Simulation summary

| compound | system | method | remark | E_seg relative to a substitutional site in bulk Mo (negative if bound) [eV] |
|---|---|---|---|---|
| Ir at the Σ19 (116)[1-10] symmetric tilt grain boundary in bcc Mo | segregation site: most compressed Mo, boundary area per solute atom = 0.61 nm² | DFT (r2SCAN) | this method missed its lab check | -1.42 |